| Compound | Case | Method | Remark | Result |
|---|---|---|---|---|
| amorphous InGaZnO4 surface bearing 6.9 OH groups per nm² | MoO2Cl2 adsorbed on a full inhibitor layer of aniline (bound by aniline + OH* → C6H6N* + H2O; 4.3 per nm²), less one molecule per cell,, surface cell area 1.16 nm² | rev-vdW-DF2//r2SCAN+rVV10 | not checked against measurements; one patch of a glass that a learned potential made; the slab has a lower form | energy of molecular adsorption, with negative values meaning bound -0.81 eV |
| (101) surface of α-cristobalite SiO2 with a single-silanol density of 4.9 nm⁻² | N atom (in C6H20Hf2N3O3; bonded to 2 C and Hf; one of 3 alike) of the adsorbed product of the step Hf-O-H* + Hf(NMe2)4 → Hf-O-Hf(NMe2)3* + HNMe2 (earlier: HfCl4 binds at O-H and loses Cl as HCl, then H2O replaces the grafted group's Cl with OH, releasing HCl (three times)), 0.61 nm⁻² coverage | PBEsol ΔSCF on r2SCAN+rVV10 geometries | its lab check passed, but had no case like this; the product may have lower forms | binding energy Eb of the nitrogen 1s level with respect to the vacuum level of the surface without adsorbates (calibrated to one measured line) 403.09 eV |